When trigonal Ag$_2$Te$_3$Se (space group P$\bar{3}$m1) is calculated with r2SCAN+rVV10, the solar absorptance of a flat surface is 25 %, the plasmonic quality factor −ε$_1$/ε$_2$ at 633 nm is 0.87, the reflectance (633 nm) is 77 %, the daylight transmittance at a film thickness of 10 nm is 15 %, the polarization-dependent reflectance difference (633 nm) is 7 points and the ⟨ε$_2$^inter⟩ (λ = 800–2500 nm) is 76.3. We ran HSE06 on Sc2O2Se (space group P-3m1) and found that its computed minimum direct band gap is 2.91 eV. When Hf4CuP (space group P4/mcc) is calculated with r2SCAN+rVV10, from the optical spectrum, the intraband plasma energy ħω_p is 3.29 eV. When α-manganese(II) sulfide is calculated with r2SCAN, the D$_{calc}$ is 4.18 g cm⁻³, the energy relative to the most stable decomposition products is 45 meV/atom and the cohesive energy (E$_{coh}$) is 4.17 eV atom⁻¹. As measured, MnS (Fm-3m) has a density of 3.99 g/cm³ (α, pycnometry) and a cohesive energy of 773.7 kJ/mol (298 K). We ran r2SCAN+D4 on tetragonal Lu$_2$C$_3$Cl$_2$ (space group I4/mmm) and found that its mean atomic volume is 19.2 A^3/atom. When PbLa2S4 (space group P-4) is calculated with r2SCAN+rVV10, the computed energy gap is 2.00 eV. We ran r2SCAN on monoclinic LiPSe$_2$ (space group Cc) and found that its average electron effective mass is 0.44 m_0. When trigonal NaScSe$_2$ (space group P3m1) is calculated with r2SCAN, the ε$_{inf}$ is 5.69.